Relaxed structures from a DFT study of the etch step (*Si)2Si(OH)2 + H2O(g) + H2O(g) → (*Si)Si(OH)3 + *SiH + H2O(g) (H2O breaking the Si-Si back bond, with a second H2O as the proton's relay; once the site has reacted with 1 H2O) on Si0.5Ge0.5(100)-(2×1), with one H on each dimer atom

They can include metastable forms, forms that only their symmetry keeps from distorting, and reference structures, such as a clean host or a free molecule. Many lattices were held, and may come from another functional. Learned potentials proposed many of the starting structures, and made any amorphous part.

A slab (28 Ge, 26 H, 2 O and 28 Si atoms), relaxed in r2SCAN+rVV10 with the first 32 atoms held:
84
Lattice="11.0667 0 0 0 11.0667 0 0 0 27.5" pbc="T T F"
H 3.598 0.842 6.015
H 9.121 0.841 6.005
H 4.704 1.916 6.021
H 10.257 1.954 6.036
H 0.807 3.582 6.037
H 6.372 3.599 6.017
H 1.93 4.685 6.029
H 7.483 4.721 6.046
H 9.133 6.326 6.044
H 3.584 6.371 6
H 4.724 7.489 6.036
H 10.237 7.505 6.044
H 0.831 9.102 6.049
H 6.342 9.119 6.042
H 1.928 10.234 6.017
H 7.467 10.225 6.018
Ge 2.767 0 6.959
Ge 8.3 0 6.959
Si 0 2.767 6.959
Ge 5.533 2.767 6.959
Ge 2.767 5.533 6.959
Si 8.3 5.533 6.959
Si 0 8.3 6.959
Si 5.533 8.3 6.959
Si 1.383 1.383 8.343
Ge 6.917 1.383 8.343
Si 4.15 4.15 8.343
Ge 9.683 4.15 8.343
Si 1.383 6.917 8.343
Si 6.917 6.917 8.343
Ge 4.15 9.683 8.343
Ge 9.683 9.683 8.343
Si 2.729 2.787 9.674
Si 0.048 5.528 9.704
Ge 5.533 5.534 9.725
Ge 2.756 8.276 9.747
Si 8.278 8.292 9.687
Si 5.534 11.053 9.718
Ge 11.06 0.051 9.766
Ge 8.331 2.742 9.791
Ge 4.093 1.356 11.035
Ge 9.694 6.924 11.035
Si 1.359 4.116 11.091
Si 6.934 4.166 11.067
Si 1.396 9.705 11.059
Ge 6.918 9.671 11.126
Si 9.711 1.403 11.24
Ge 4.162 6.917 11.232
Ge 5.528 2.774 12.374
Si 8.283 5.547 12.367
Ge 0.025 8.375 12.439
Si 2.724 11.011 12.429
Si 0.041 2.787 12.559
Ge 2.711 5.448 12.579
Si 5.581 8.32 12.605
Ge 8.316 11.051 12.621
Si 1.426 1.321 13.833
Si 6.988 6.843 13.839
Si 4.141 9.749 13.842
Ge 6.825 1.439 13.941
Ge 9.629 4.234 13.862
Ge 1.301 6.926 13.929
Si 9.744 9.639 13.947
Ge 4.21 4.074 13.951
Si 4.993 0.457 15.129
Si 6.052 5.088 15.1
Ge 8.788 7.78 15.137
Si 11.01 0.109 15.214
Ge 3.247 2.178 15.163
Ge 7.759 3.338 15.161
Si 10.519 6.043 15.157
Ge 2.986 8.147 15.188
H 4.035 7.108 15.644
O 9.998 1.274 15.801
H 5.346 0.042 16.519
H 5.724 5.491 16.499
H 2.464 8.715 16.535
H 1.227 9.79 16.503
H 2.83 2.523 16.609
H 8.104 3.051 16.64
H 10.86 5.648 16.555
H 8.349 8.135 16.576
O 0.619 10.538 16.568
H 9.632 1.113 16.677

A slab (28 Ge, 30 H, 4 O and 28 Si atoms), relaxed in r2SCAN+rVV10 with the first 32 atoms held:
90
Lattice="11.0667 0 0 0 11.0667 0 0 0 27.5" pbc="T T F"
H 3.598 0.842 6.015
H 9.121 0.841 6.005
H 4.704 1.916 6.021
H 10.257 1.954 6.036
H 0.807 3.582 6.037
H 6.372 3.599 6.017
H 1.93 4.685 6.029
H 7.483 4.721 6.046
H 9.133 6.326 6.044
H 3.584 6.371 6
H 4.724 7.489 6.036
H 10.237 7.505 6.044
H 0.831 9.102 6.049
H 6.342 9.119 6.042
H 1.928 10.234 6.017
H 7.467 10.225 6.018
Ge 2.767 0 6.959
Ge 8.3 0 6.959
Si 0 2.767 6.959
Ge 5.533 2.767 6.959
Ge 2.767 5.533 6.959
Si 8.3 5.533 6.959
Si 0 8.3 6.959
Si 5.533 8.3 6.959
Si 1.383 1.383 8.343
Ge 6.917 1.383 8.343
Si 4.15 4.15 8.343
Ge 9.683 4.15 8.343
Si 1.383 6.917 8.343
Si 6.917 6.917 8.343
Ge 4.15 9.683 8.343
Ge 9.683 9.683 8.343
Si 2.73 2.787 9.674
Si 0.044 5.536 9.705
Ge 5.53 5.537 9.725
Ge 2.752 8.276 9.748
Si 8.278 8.293 9.691
Si 5.539 11.052 9.714
Ge 11.061 0.048 9.767
Ge 8.331 2.738 9.788
Ge 4.1 1.355 11.028
Ge 9.704 6.941 11.049
Si 1.364 4.129 11.084
Si 6.931 4.161 11.06
Si 1.389 9.698 11.065
Ge 6.915 9.671 11.13
Si 9.702 1.393 11.238
Ge 4.16 6.921 11.235
Si 8.278 5.549 12.349
Ge 5.528 2.773 12.375
Si 2.746 10.994 12.413
Si 0.04 2.79 12.531
Ge 0.01 8.404 12.481
Ge 2.696 5.469 12.585
Si 5.575 8.327 12.61
Ge 8.301 11.053 12.635
Si 1.449 1.325 13.776
Ge 9.626 4.241 13.84
Si 6.99 6.842 13.824
Ge 4.206 4.088 13.938
Si 4.135 9.742 13.866
Ge 6.806 1.432 13.953
Ge 1.309 6.954 13.955
Si 9.702 9.658 14.001
Ge 3.247 2.181 15.133
Si 6.046 5.101 15.093
Si 10.521 6.04 15.146
Si 11.056 0.12 15.165
Si 4.982 0.453 15.152
Ge 7.737 3.346 15.151
Ge 8.777 7.759 15.15
Ge 3.028 8.113 15.227
H 4.113 7.032 15.46
H 10.245 2.182 15.663
O 10.187 1.274 15.984
O 0.761 10.298 16.34
H 5.742 5.493 16.499
H 10.845 5.617 16.542
H 5.275 0.076 16.558
H 8.492 0.469 16.582
H 2.776 2.522 16.57
H 8.136 3.048 16.615
H 8.298 7.995 16.593
H 2.614 8.58 16.629
O 7.986 10.713 16.645
H 1.461 10.752 16.824
H 8.487 10.204 17.308
H 10.669 9.593 17.675
O 9.955 9.444 18.318
H 9.944 8.494 18.469

A slab (28 Ge, 30 H, 4 O and 28 Si atoms), relaxed in r2SCAN+rVV10 with the first 32 atoms held:
90
Lattice="11.0667 0 0 0 11.0667 0 0 0 27.5" pbc="T T F"
H 3.598 0.842 6.015
H 9.121 0.841 6.005
H 4.704 1.916 6.021
H 10.257 1.954 6.036
H 0.807 3.582 6.037
H 6.372 3.599 6.017
H 1.93 4.685 6.029
H 7.483 4.721 6.046
H 9.133 6.326 6.044
H 3.584 6.371 6
H 4.724 7.489 6.036
H 10.237 7.505 6.044
H 0.831 9.102 6.049
H 6.342 9.119 6.042
H 1.928 10.234 6.017
H 7.467 10.225 6.018
Ge 2.767 0 6.959
Ge 8.3 0 6.959
Si 0 2.767 6.959
Ge 5.533 2.767 6.959
Ge 2.767 5.533 6.959
Si 8.3 5.533 6.959
Si 0 8.3 6.959
Si 5.533 8.3 6.959
Si 1.383 1.383 8.343
Ge 6.917 1.383 8.343
Si 4.15 4.15 8.343
Ge 9.683 4.15 8.343
Si 1.383 6.917 8.343
Si 6.917 6.917 8.343
Ge 4.15 9.683 8.343
Ge 9.683 9.683 8.343
Si 2.728 2.788 9.68
Si 0.054 5.514 9.685
Ge 5.529 5.537 9.723
Ge 2.754 8.288 9.749
Si 8.273 8.296 9.682
Si 5.521 11.057 9.738
Ge 0.002 0.047 9.77
Ge 8.345 2.735 9.788
Si 6.937 4.157 11.045
Ge 9.677 6.882 10.987
Ge 4.042 1.339 11.073
Si 1.372 4.134 11.091
Si 1.38 9.693 11.083
Ge 6.935 9.685 11.139
Si 9.74 1.413 11.245
Ge 4.16 6.929 11.227
Ge 5.539 2.763 12.345
Si 8.271 5.542 12.349
Ge 0.003 8.289 12.383
Si 2.654 11.006 12.516
Si 0.055 2.824 12.565
Ge 2.705 5.481 12.59
Si 5.575 8.334 12.598
Ge 8.363 11.061 12.633
Si 6.997 6.865 13.817
Si 1.414 1.419 13.931
Ge 6.855 1.449 13.916
Ge 4.273 4.131 13.9
Ge 9.648 4.276 13.853
Si 9.741 9.539 13.878
Si 4.134 9.744 13.854
Ge 1.296 6.947 13.963
H 10.827 10.184 14.654
Si 5.038 0.457 15.102
Ge 3.366 2.242 15.101
Ge 7.765 3.37 15.123
Si 6.075 5.127 15.088
Ge 8.778 7.77 15.143
Si 10.514 6.058 15.194
Ge 2.922 8.23 15.242
H 3.945 7.208 15.793
Si 0.206 1.155 15.945
O 9.686 0.753 15.966
H 9.13 1.439 16.362
H 5.373 0.075 16.507
H 5.731 5.505 16.488
H 8.254 8.16 16.54
H 2.324 8.93 16.471
H 3.01 2.581 16.581
O 0.179 2.671 16.587
H 8.137 3.035 16.598
H 10.829 5.615 16.578
H 1.022 3.105 16.753
H 1.885 11.027 16.888
O 0.93 0.064 16.951
H 0.199 9.403 17.23
O 11.01 8.468 17.316
H 10.233 8.482 17.884

A slab (28 Ge, 30 H, 4 O and 28 Si atoms), relaxed in r2SCAN+rVV10 with the first 32 atoms held:
90
Lattice="11.0667 0 0 0 11.0667 0 0 0 27.5" pbc="T T F"
H 3.598 0.842 6.015
H 9.121 0.841 6.005
H 4.704 1.916 6.021
H 10.257 1.954 6.036
H 0.807 3.582 6.037
H 6.372 3.599 6.017
H 1.93 4.685 6.029
H 7.483 4.721 6.046
H 9.133 6.326 6.044
H 3.584 6.371 6
H 4.724 7.489 6.036
H 10.237 7.505 6.044
H 0.831 9.102 6.049
H 6.342 9.119 6.042
H 1.928 10.234 6.017
H 7.467 10.225 6.018
Ge 2.767 0 6.959
Ge 8.3 0 6.959
Si 0 2.767 6.959
Ge 5.533 2.767 6.959
Ge 2.767 5.533 6.959
Si 8.3 5.533 6.959
Si 0 8.3 6.959
Si 5.533 8.3 6.959
Si 1.383 1.383 8.343
Ge 6.917 1.383 8.343
Si 4.15 4.15 8.343
Ge 9.683 4.15 8.343
Si 1.383 6.917 8.343
Si 6.917 6.917 8.343
Ge 4.15 9.683 8.343
Ge 9.683 9.683 8.343
Si 2.731 2.786 9.675
Si 0.049 5.529 9.702
Ge 5.529 5.536 9.725
Ge 2.754 8.276 9.749
Si 8.28 8.292 9.689
Si 5.537 11.051 9.715
Ge 11.062 0.048 9.768
Ge 8.331 2.74 9.789
Ge 4.096 1.351 11.034
Ge 9.701 6.927 11.038
Si 1.366 4.125 11.089
Si 6.933 4.164 11.063
Si 1.394 9.701 11.068
Ge 6.913 9.666 11.125
Si 9.71 1.401 11.237
Ge 4.158 6.918 11.236
Ge 5.525 2.776 12.374
Si 8.282 5.546 12.356
Si 2.737 11.002 12.431
Si 0.043 2.795 12.544
Ge 0.025 8.373 12.458
Ge 2.698 5.463 12.592
Si 5.572 8.326 12.609
Ge 8.31 11.05 12.615
Si 1.439 1.336 13.804
Si 6.988 6.842 13.824
Ge 6.823 1.436 13.937
Ge 4.21 4.082 13.95
Ge 9.634 4.244 13.853
Si 4.127 9.732 13.869
Ge 1.31 6.948 13.967
Si 9.726 9.643 13.951
Si 4.989 0.454 15.126
Si 6.057 5.092 15.097
Ge 8.775 7.772 15.138
Si 0.022 0.06 15.166
Ge 3.25 2.182 15.158
Ge 7.759 3.338 15.151
Si 10.516 6.05 15.164
Ge 3.03 8.106 15.243
H 4.115 7.008 15.411
O 9.976 1.084 15.898
H 10.321 1.909 16.262
O 0.969 10.419 16.284
H 5.348 0.056 16.524
H 5.75 5.486 16.503
H 2.819 2.519 16.604
H 8.134 3.036 16.623
H 10.831 5.635 16.563
H 8.287 8.095 16.566
H 2.649 8.542 16.661
H 8.804 0.299 17.035
H 0.496 9.877 16.97
H 7.54 10.526 17.336
O 8.397 10.773 17.697
O 10.511 9.09 18.034
H 9.672 9.608 17.989
H 10.782 9.114 18.956

A slab (28 Ge, 30 H, 4 O and 28 Si atoms), relaxed in r2SCAN+rVV10 with the first 32 atoms held:
90
Lattice="11.0667 0 0 0 11.0667 0 0 0 27.5" pbc="T T F"
H 3.598 0.842 6.015
H 9.121 0.841 6.005
H 4.704 1.916 6.021
H 10.257 1.954 6.036
H 0.807 3.582 6.037
H 6.372 3.599 6.017
H 1.93 4.685 6.029
H 7.483 4.721 6.046
H 9.133 6.326 6.044
H 3.584 6.371 6
H 4.724 7.489 6.036
H 10.237 7.505 6.044
H 0.831 9.102 6.049
H 6.342 9.119 6.042
H 1.928 10.234 6.017
H 7.467 10.225 6.018
Ge 2.767 0 6.959
Ge 8.3 0 6.959
Si 0 2.767 6.959
Ge 5.533 2.767 6.959
Ge 2.767 5.533 6.959
Si 8.3 5.533 6.959
Si 0 8.3 6.959
Si 5.533 8.3 6.959
Si 1.383 1.383 8.343
Ge 6.917 1.383 8.343
Si 4.15 4.15 8.343
Ge 9.683 4.15 8.343
Si 1.383 6.917 8.343
Si 6.917 6.917 8.343
Ge 4.15 9.683 8.343
Ge 9.683 9.683 8.343
Si 2.732 2.785 9.675
Si 0.049 5.529 9.702
Ge 5.528 5.538 9.725
Si 8.282 8.29 9.688
Si 5.536 11.051 9.717
Ge 11.063 0.047 9.768
Ge 8.331 2.741 9.787
Ge 2.754 8.277 9.75
Ge 4.09 1.346 11.037
Ge 9.703 6.927 11.039
Si 1.368 4.126 11.086
Si 6.932 4.165 11.06
Si 1.394 9.701 11.071
Ge 6.915 9.663 11.124
Si 9.71 1.402 11.235
Ge 4.157 6.919 11.238
Ge 5.522 2.777 12.366
Si 8.279 5.55 12.354
Si 2.724 11.006 12.442
Si 0.041 2.799 12.539
Ge 0.026 8.373 12.461
Ge 2.697 5.464 12.594
Si 5.57 8.33 12.609
Ge 8.314 11.046 12.613
Si 1.425 1.348 13.815
Ge 9.638 4.253 13.846
Si 6.991 6.849 13.826
Ge 6.813 1.428 13.924
Ge 4.208 4.076 13.947
Si 4.124 9.735 13.873
Ge 1.308 6.946 13.975
Si 9.738 9.653 13.955
Si 4.983 0.457 15.131
Ge 7.745 3.344 15.128
Si 6.048 5.1 15.094
Ge 8.78 7.781 15.136
Si 0.059 0.033 15.198
Ge 3.245 2.184 15.162
Si 10.513 6.05 15.175
Ge 3.06 8.078 15.229
H 4.148 6.968 15.305
H 9.721 1.743 15.84
O 10.183 0.977 16.205
O 1.077 10.287 16.166
H 5.354 0.065 16.525
H 5.758 5.471 16.509
H 2.825 2.529 16.608
H 8.155 3.006 16.589
H 10.82 5.621 16.569
H 8.289 8.111 16.565
H 2.76 8.439 16.688
H 0.697 9.622 16.801
H 9.33 0.083 17.54
O 10.918 8.617 17.818
H 8.136 10.23 17.862
H 10.171 9.216 18.068
O 9.009 10.483 18.179
H 0.306 8.398 18.637

A slab (28 Ge, 30 H, 4 O and 28 Si atoms), relaxed in r2SCAN+rVV10 with the first 32 atoms held:
90
Lattice="11.0667 0 0 0 11.0667 0 0 0 27.5" pbc="T T F"
H 3.598 0.842 6.015
H 9.121 0.841 6.005
H 4.704 1.916 6.021
H 10.257 1.954 6.036
H 0.807 3.582 6.037
H 6.372 3.599 6.017
H 1.93 4.685 6.029
H 7.483 4.721 6.046
H 9.133 6.326 6.044
H 3.584 6.371 6
H 4.724 7.489 6.036
H 10.237 7.505 6.044
H 0.831 9.102 6.049
H 6.342 9.119 6.042
H 1.928 10.234 6.017
H 7.467 10.225 6.018
Ge 2.767 0 6.959
Ge 8.3 0 6.959
Si 0 2.767 6.959
Ge 5.533 2.767 6.959
Ge 2.767 5.533 6.959
Si 8.3 5.533 6.959
Si 0 8.3 6.959
Si 5.533 8.3 6.959
Si 1.383 1.383 8.343
Ge 6.917 1.383 8.343
Si 4.15 4.15 8.343
Ge 9.683 4.15 8.343
Si 1.383 6.917 8.343
Si 6.917 6.917 8.343
Ge 4.15 9.683 8.343
Ge 9.683 9.683 8.343
Si 2.73 2.786 9.677
Si 0.049 5.524 9.702
Ge 5.53 5.537 9.725
Ge 2.756 8.28 9.749
Si 8.279 8.291 9.687
Si 5.53 11.053 9.716
Ge 11.062 0.049 9.767
Ge 8.334 2.743 9.789
Ge 4.088 1.349 11.039
Ge 9.698 6.92 11.032
Si 1.362 4.118 11.095
Si 6.938 4.169 11.062
Si 1.399 9.708 11.067
Ge 6.906 9.663 11.12
Si 9.713 1.404 11.238
Ge 4.159 6.92 11.236
Ge 5.529 2.776 12.361
Si 8.281 5.553 12.366
Ge 0.033 8.362 12.436
Si 2.72 11.014 12.451
Si 0.044 2.787 12.562
Ge 2.697 5.467 12.586
Si 5.571 8.327 12.613
Ge 8.302 11.051 12.598
Si 6.983 6.845 13.842
Si 1.413 1.323 13.856
Ge 6.823 1.439 13.929
Ge 4.215 4.085 13.928
Ge 9.633 4.242 13.857
Si 9.719 9.626 13.903
Si 4.125 9.738 13.866
Ge 1.317 6.954 13.963
Si 4.994 0.457 15.123
Ge 3.263 2.192 15.146
Si 6.049 5.085 15.099
Ge 8.783 7.783 15.135
Si 11.033 0.007 15.182
Ge 7.759 3.34 15.15
Si 10.521 6.054 15.153
Ge 3.028 8.117 15.243
H 4.118 7.026 15.415
O 10.046 1.165 15.89
O 0.71 10.177 16.313
H 9.272 0.829 16.359
H 5.352 0.071 16.523
H 5.726 5.47 16.504
H 2.891 2.584 16.594
H 8.126 3.029 16.622
H 10.845 5.652 16.557
H 8.356 8.156 16.572
H 2.645 8.561 16.656
H 10.803 2.376 17.043
H 1.183 10.659 17.046
H 0.436 3.661 17.549
O 0.241 2.75 17.79
H 2.736 0.719 18.23
H 1.356 1.424 18.179
O 1.791 0.545 18.262

A slab (28 Ge, 30 H, 4 O and 28 Si atoms), relaxed in r2SCAN+rVV10 with the first 32 atoms held:
90
Lattice="11.0667 0 0 0 11.0667 0 0 0 27.5" pbc="T T F"
H 3.598 0.842 6.015
H 9.121 0.841 6.005
H 4.704 1.916 6.021
H 10.257 1.954 6.036
H 0.807 3.582 6.037
H 6.372 3.599 6.017
H 1.93 4.685 6.029
H 7.483 4.721 6.046
H 9.133 6.326 6.044
H 3.584 6.371 6
H 4.724 7.489 6.036
H 10.237 7.505 6.044
H 0.831 9.102 6.049
H 6.342 9.119 6.042
H 1.928 10.234 6.017
H 7.467 10.225 6.018
Ge 2.767 0 6.959
Ge 8.3 0 6.959
Si 0 2.767 6.959
Ge 5.533 2.767 6.959
Ge 2.767 5.533 6.959
Si 8.3 5.533 6.959
Si 0 8.3 6.959
Si 5.533 8.3 6.959
Si 1.383 1.383 8.343
Ge 6.917 1.383 8.343
Si 4.15 4.15 8.343
Ge 9.683 4.15 8.343
Si 1.383 6.917 8.343
Si 6.917 6.917 8.343
Ge 4.15 9.683 8.343
Ge 9.683 9.683 8.343
Si 2.731 2.786 9.672
Si 0.045 5.534 9.707
Ge 5.533 5.535 9.724
Ge 2.754 8.276 9.748
Si 8.279 8.293 9.689
Si 5.539 11.051 9.716
Ge 11.059 0.048 9.767
Ge 8.33 2.739 9.79
Ge 4.102 1.359 11.028
Ge 9.699 6.938 11.046
Si 1.36 4.116 11.085
Si 6.934 4.165 11.064
Si 1.392 9.702 11.063
Ge 6.92 9.67 11.131
Si 9.701 1.39 11.241
Ge 4.166 6.921 11.231
Ge 5.53 2.775 12.376
Si 8.283 5.549 12.357
Si 2.744 11.002 12.413
Si 0.038 2.778 12.54
Ge 0.01 8.403 12.469
Ge 2.711 5.454 12.568
Si 5.586 8.321 12.61
Ge 8.302 11.051 12.643
Si 1.446 1.319 13.795
Ge 9.627 4.226 13.84
Si 6.998 6.842 13.839
Si 4.15 9.755 13.849
Ge 4.209 4.085 13.941
Ge 1.303 6.927 13.921
Ge 6.803 1.435 13.957
Si 9.71 9.648 14.003
Ge 3.242 2.188 15.139
Si 6.05 5.093 15.098
Si 10.528 6.022 15.139
Si 11.048 0.118 15.189
Si 4.975 0.462 15.158
Ge 7.752 3.342 15.154
Ge 8.796 7.75 15.163
Ge 2.999 8.135 15.178
H 4.054 7.099 15.626
O 10.019 1.242 15.845
H 10.425 1.975 16.321
H 8.343 0.413 16.41
H 1.464 9.937 16.421
H 5.726 5.493 16.498
H 10.878 5.606 16.532
H 2.488 8.692 16.538
O 0.722 10.552 16.533
O 7.867 10.645 16.528
H 5.248 0.075 16.564
H 2.784 2.542 16.574
H 8.127 3.057 16.627
H 8.352 7.985 16.617
H 8.376 10.22 17.243
H 10.579 10.002 17.869
O 9.799 9.794 18.414
H 9.933 8.891 18.718

A slab (28 Ge, 28 H, 3 O and 28 Si atoms), relaxed in r2SCAN+rVV10 with the first 32 atoms held:
87
Lattice="11.0667 0 0 0 11.0667 0 0 0 27.5" pbc="T T F"
H 3.598 0.842 6.015
H 9.121 0.841 6.005
H 4.704 1.916 6.021
H 10.257 1.954 6.036
H 0.807 3.582 6.037
H 6.372 3.599 6.017
H 1.93 4.685 6.029
H 7.483 4.721 6.046
H 9.133 6.326 6.044
H 3.584 6.371 6
H 4.724 7.489 6.036
H 10.237 7.505 6.044
H 0.831 9.102 6.049
H 6.342 9.119 6.042
H 1.928 10.234 6.017
H 7.467 10.225 6.018
Ge 2.767 0 6.959
Ge 8.3 0 6.959
Si 0 2.767 6.959
Ge 5.533 2.767 6.959
Ge 2.767 5.533 6.959
Si 8.3 5.533 6.959
Si 0 8.3 6.959
Si 5.533 8.3 6.959
Si 1.383 1.383 8.343
Ge 6.917 1.383 8.343
Si 4.15 4.15 8.343
Ge 9.683 4.15 8.343
Si 1.383 6.917 8.343
Si 6.917 6.917 8.343
Ge 4.15 9.683 8.343
Ge 9.683 9.683 8.343
Si 2.725 2.799 9.671
Si 0.042 5.543 9.725
Ge 5.529 5.535 9.722
Si 8.283 8.292 9.692
Si 5.551 11.047 9.698
Ge 11.061 0.045 9.768
Ge 8.333 2.732 9.79
Ge 2.743 8.276 9.752
Ge 4.14 1.381 10.981
Si 1.347 4.113 11.111
Si 6.942 4.168 11.053
Ge 9.711 6.972 11.08
Si 1.4 9.717 11.077
Ge 6.909 9.66 11.121
Si 9.702 1.381 11.245
Ge 4.147 6.91 11.228
Ge 5.533 2.788 12.368
Si 8.292 5.538 12.35
Si 2.806 11.037 12.35
Ge 0.03 8.445 12.537
Si 0.032 2.754 12.569
Ge 2.693 5.462 12.6
Si 5.57 8.301 12.594
Ge 8.288 11.039 12.626
Si 1.508 1.304 13.754
Si 6.937 6.78 13.805
Si 4.153 9.757 13.81
Ge 6.811 1.437 13.935
Ge 9.626 4.22 13.854
Ge 4.176 4.046 13.951
Ge 1.3 6.946 13.978
Si 9.63 9.642 14.043
H 0.761 0.231 14.465
Si 5 0.442 15.128
Ge 7.735 3.34 15.147
Si 6.005 5.064 15.097
Ge 8.711 7.689 15.102
Ge 3.241 2.142 15.167
Si 10.5 6.023 15.159
Ge 2.876 8.318 15.224
O 10.285 1.363 15.897
H 3.853 7.414 16.011
Si 9.911 10.839 16.052
H 2.18 9.172 16.316
H 5.35 0.012 16.512
H 9.755 1.937 16.466
H 5.694 5.501 16.49
H 2.795 2.496 16.601
H 8.114 3.037 16.623
H 10.81 5.627 16.563
H 8.258 7.99 16.556
O 8.41 10.885 16.722
H 0.67 9.736 16.807
O 10.867 10.033 17.102
H 8.066 10.051 17.057

A slab (28 Ge, 28 H, 3 O and 28 Si atoms), relaxed in r2SCAN+rVV10 with the first 32 atoms held:
87
Lattice="11.0667 0 0 0 11.0667 0 0 0 27.5" pbc="T T F"
H 3.598 0.842 6.015
H 9.121 0.841 6.005
H 4.704 1.916 6.021
H 10.257 1.954 6.036
H 0.807 3.582 6.037
H 6.372 3.599 6.017
H 1.93 4.685 6.029
H 7.483 4.721 6.046
H 9.133 6.326 6.044
H 3.584 6.371 6
H 4.724 7.489 6.036
H 10.237 7.505 6.044
H 0.831 9.102 6.049
H 6.342 9.119 6.042
H 1.928 10.234 6.017
H 7.467 10.225 6.018
Ge 2.767 0 6.959
Ge 8.3 0 6.959
Si 0 2.767 6.959
Ge 5.533 2.767 6.959
Ge 2.767 5.533 6.959
Si 8.3 5.533 6.959
Si 0 8.3 6.959
Si 5.533 8.3 6.959
Si 1.383 1.383 8.343
Ge 6.917 1.383 8.343
Si 4.15 4.15 8.343
Ge 9.683 4.15 8.343
Si 1.383 6.917 8.343
Si 6.917 6.917 8.343
Ge 4.15 9.683 8.343
Ge 9.683 9.683 8.343
Si 2.725 2.799 9.671
Si 0.042 5.542 9.725
Ge 5.529 5.535 9.722
Si 8.284 8.291 9.692
Si 5.551 11.046 9.698
Ge 11.061 0.045 9.768
Ge 8.334 2.732 9.79
Ge 2.743 8.276 9.751
Ge 4.14 1.382 10.981
Si 1.349 4.112 11.11
Si 6.943 4.168 11.053
Ge 9.712 6.972 11.08
Si 1.4 9.717 11.077
Ge 6.91 9.66 11.121
Si 9.702 1.381 11.245
Ge 4.148 6.91 11.227
Ge 5.533 2.789 12.368
Si 8.294 5.537 12.35
Si 2.806 11.036 12.351
Ge 0.031 8.444 12.536
Si 0.034 2.754 12.569
Ge 2.695 5.461 12.599
Si 5.57 8.302 12.594
Ge 8.289 11.039 12.626
Si 1.509 1.304 13.755
Si 6.938 6.779 13.805
Si 4.153 9.756 13.81
Ge 6.812 1.437 13.933
Ge 9.63 4.22 13.853
Ge 4.178 4.047 13.953
Ge 1.3 6.945 13.975
Si 9.632 9.642 14.042
H 0.76 0.234 14.467
Si 5.002 0.442 15.128
Ge 7.739 3.339 15.143
Si 6.008 5.064 15.1
Ge 8.713 7.689 15.101
Ge 3.243 2.142 15.167
Si 10.502 6.023 15.16
Ge 2.885 8.305 15.222
O 10.293 1.37 15.902
H 3.874 7.386 15.976
Si 9.919 10.844 16.047
H 2.214 9.141 16.342
H 9.715 1.942 16.425
H 5.352 0.014 16.512
H 5.699 5.498 16.493
H 2.795 2.497 16.6
H 8.121 3.032 16.618
H 10.813 5.626 16.564
H 8.263 7.993 16.556
O 8.416 10.889 16.713
H 0.679 9.738 16.79
H 8.07 10.053 17.041
O 10.879 10.038 17.091

A slab (28 Ge, 28 H, 3 O and 28 Si atoms), relaxed in r2SCAN+rVV10 with the first 32 atoms held:
87
Lattice="11.0667 0 0 0 11.0667 0 0 0 27.5" pbc="T T F"
H 3.598 0.842 6.015
H 9.121 0.841 6.005
H 4.704 1.916 6.021
H 10.257 1.954 6.036
H 0.807 3.582 6.037
H 6.372 3.599 6.017
H 1.93 4.685 6.029
H 7.483 4.721 6.046
H 9.133 6.326 6.044
H 3.584 6.371 6
H 4.724 7.489 6.036
H 10.237 7.505 6.044
H 0.831 9.102 6.049
H 6.342 9.119 6.042
H 1.928 10.234 6.017
H 7.467 10.225 6.018
Ge 2.767 0 6.959
Ge 8.3 0 6.959
Si 0 2.767 6.959
Ge 5.533 2.767 6.959
Ge 2.767 5.533 6.959
Si 8.3 5.533 6.959
Si 0 8.3 6.959
Si 5.533 8.3 6.959
Si 1.383 1.383 8.343
Ge 6.917 1.383 8.343
Si 4.15 4.15 8.343
Ge 9.683 4.15 8.343
Si 1.383 6.917 8.343
Si 6.917 6.917 8.343
Ge 4.15 9.683 8.343
Ge 9.683 9.683 8.343
Si 2.725 2.798 9.669
Si 0.04 5.548 9.723
Ge 5.53 5.536 9.721
Si 8.282 8.291 9.695
Si 5.553 11.045 9.7
Ge 11.061 0.045 9.766
Ge 8.333 2.732 9.789
Ge 2.745 8.274 9.751
Ge 4.139 1.38 10.98
Si 1.351 4.122 11.101
Si 6.943 4.169 11.052
Ge 9.71 6.972 11.087
Si 1.397 9.712 11.074
Ge 6.91 9.657 11.128
Si 9.699 1.378 11.241
Ge 4.153 6.913 11.228
Si 2.815 11.018 12.345
Ge 5.532 2.79 12.364
Si 8.294 5.532 12.356
Si 0.03 2.765 12.547
Ge 0.034 8.444 12.544
Ge 2.695 5.469 12.593
Si 5.57 8.3 12.606
Ge 8.29 11.038 12.633
Si 1.513 1.313 13.709
Si 6.941 6.774 13.813
Si 4.142 9.742 13.828
Ge 6.807 1.439 13.93
Ge 4.182 4.061 13.944
Ge 9.628 4.209 13.86
Ge 1.315 6.948 13.975
Si 9.634 9.641 14.054
H 0.725 0.291 14.453
Si 4.994 0.443 15.121
Ge 3.242 2.147 15.139
Si 6.018 5.052 15.102
Si 10.511 6.019 15.145
Ge 8.716 7.683 15.111
Ge 7.749 3.322 15.161
Ge 2.833 8.346 15.258
H 3.804 7.452 16.061
Si 9.865 10.817 16.09
O 10.337 1.319 16.191
H 0.211 1.477 16.315
H 2.048 9.201 16.272
H 5.328 0.046 16.518
H 5.695 5.488 16.492
O 8.271 10.865 16.485
H 2.76 2.487 16.571
H 8.112 3.006 16.631
H 10.827 5.629 16.552
H 8.294 7.985 16.569
H 8.001 0.541 17.037
H 10.736 9.067 17.219
O 10.804 10.025 17.175
